DFT results

The band of the bend of SiH bonded to Ge and two Si (2 modes per cell) at the reacting site after the step SiH4(g) → SiH3* + H* (at the two atoms of one dimer (bare Si and bare Ge)) on Si(001)-(2×1) slab with the remaining surface sites passivated by hydrogen (2.4 nm² cell) was studied in r2SCAN+rVV10 (remark: not checked against measurements; the product may have lower forms), where its surface-normal component of the infrared intensity per cell equals 0.6 km/mol. Within rev-vdW-DF2, the band of the Ga-O stretch of O bonded to Ga and Ti (mixed with the Ti-O stretch of OH bonded to Ga and Ti; Ti-Cl stretch of Cl bonded to Ti; one mode per cell) at the reacting site after the step O-H* + TiCl4 → O-TiCl3* + HCl on amorphous InGaZnO4 surface with 6.9 OH groups per nm² (1.2 nm² cell) (remark: not checked against measurements; one small patch, and a learned potential made the glass; the product may have lower forms) is found to have a surface-normal component of the infrared intensity per cell of 4.2 km/mol. Within r2SCAN+rVV10, the band of the O-H stretch of weakly hydrogen-bonded OH bonded to Si (3 modes per cell) at the reacting site before the step O-HfBr3* + H2O → O-HfBr2(OH)* + HBr (earlier: HfBr4 binds at O-H and loses Br as HBr) on α-cristobalite SiO2(101) with 4.9 single silanols per nm² (1.6 nm² cell) (remark: not checked against measurements) is found to have a surface-normal component of the infrared intensity per cell of 97 km/mol. The band of the antisymmetric N-H stretch of weakly hydrogen-bonded NH2 bonded to Si (5 modes per cell) at the reacting site before the step N-MoF5* + NH3 → N-MoF4(NH2)* + HF (earlier: MoF6 binds at N-H and loses F as HF; one surface proton had also moved) on β-Si3N4(0001) (NH2: 6.0 nm⁻², NH: 6.0 nm⁻²) (1.5 nm² cell) was studied in DFT-PBEsol (remark: not checked against measurements), where its surface-normal component of the infrared intensity per cell equals 34 km/mol. Within rev-vdW-DF2, the band of the antisymmetric deformation of CH3 bonded to C (2 modes per cell) at the reacting site after the step EtSH → SEt* + H* (EtSH dissociates at a bond to H) on bare copper (111) substrate (0.9 nm² cell) (remark: not checked against measurements; the product may have lower forms) is found to have a surface-normal component of the infrared intensity per cell of 6.4 km/mol. Within rev-vdW-DF2, the band of the Al-C stretch of CH3 bonded to Al (mixed with the rock of CH3 bonded to Al; one mode per cell) at the reacting site after the step AlMe3 → AlMe2* + Me* on bare ruthenium (0001) substrate (1.0 nm² cell) (remark: not checked against measurements; the product may have lower forms) is found to have a surface-normal component of the infrared intensity per cell of 13 km/mol. The band of the O-H stretch of OH bonded to two Hf (one mode per cell) at the reacting site before the step O-H* + SiMe3(NMe2) → O-SiMe3* + HNMe2 on amorphous HfO2 surface with 6.7 OH groups per nm² (1.2 nm² cell) was studied in rev-vdW-DF2 (remark: not checked against measurements; one small patch, and a learned potential made the glass), where its surface-normal component of the infrared intensity per cell equals 43 km/mol. The band of the C-C stretch of CH bonded to two C and Ru (mixed with the bend of CH bonded to two C and Ru; the lower in wavenumber of 2 such; 5 modes per cell) at the reacting site after the step Ru(EtCp)2 → C14H17Ru* + H* (Ru(EtCp)2 dissociates at a C-H bond of an ethyl's CH3) on bare iridium (111) substrate (1.0 nm² cell) was studied in DFT-PBEsol (remark: not checked against measurements; the product may have lower forms), where its surface-normal component of the infrared intensity per cell equals 0.1 km/mol. Within DFT-PBEsol, the band of the O-H stretch of weakly hydrogen-bonded OH bonded to two Al (the higher in wavenumber of 2 such; one mode per cell) at the reacting site before the step O-SiMe3* + AlMe3 → O-AlMe2* + SiMe4 (earlier: SiMe3(NMe2) binds at O-H and loses NMe2 as HNMe2) on hydroxylated α-Al2O3(0001), with 15.3 bridging OH per nm² (1.4 nm² cell) (remark: not checked against measurements) is found to have a surface-normal component of the infrared intensity per cell of 61 km/mol. The band of the bend of SH bonded to Ge (2 modes per cell) at the reacting site before the step S-H* + MoO2Cl2 → S-MoO2Cl* + HCl on Ge(100)-(2×1), with one SH and one H on each dimer, and every SH on the same side of the row (1.3 nm² cell) was studied in rev-vdW-DF2 (remark: not checked against measurements), where its surface-normal component of the infrared intensity per cell equals 1.5 km/mol. Within rev-vdW-DF2, the band of the O-H stretch of OH bonded to Si (2 modes per cell) at the reacting site before the step O-H* + Hf(NMe2)4 → O-Hf(NMe2)3* + HNMe2 on Si0.5Ge0.5(100), with OH on each dimer's Si and H on its Ge, on alternate sides of the row (1.2 nm² cell) (remark: not checked against measurements; one random arrangement of the alloy) is found to have a surface-normal component of the infrared intensity per cell of 28 km/mol. The band of the O-C stretch of CH2 bonded to two Mo and O (one mode per cell) at the reacting site after the step OMe* → H2C=O* + H* (earlier: OMe is adsorbed alone) on bare molybdenum (110) substrate (1.1 nm² cell) was studied in r2SCAN+rVV10 (remark: not checked against measurements; the product may have lower forms), where its surface-normal component of the infrared intensity per cell equals 0.3 km/mol. Within r2SCAN+rVV10, the band of the rock of CH3 bonded to Si (the 3rd highest in wavenumber of 3 such; one mode per cell) at the reacting site after the step N-H* + SiMe3(NMe2) → N-SiMe3* + HNMe2 on NH2/H-terminated GaN(10-10) (one NH2 on each surface Ga, one H on each surface N) (1.0 nm² cell) (remark: not checked against measurements; the product may have lower forms) is found to have a surface-normal component of the infrared intensity per cell of 0.2 km/mol. Within DFT-PBEsol, the band of the wag of AsH2 bonded to Si (one mode per cell) at the reacting site after the step AsH3(g) → AsH2* + H* (at the two atoms of one dimer (bare Si and bare Si)) on clean Si0.75Ge0.25(001)-2×1 slab (2.4 nm² cell) (remark: not checked against measurements; the product may have lower forms) is found to have a surface-normal component of the infrared intensity per cell of 3.8 km/mol.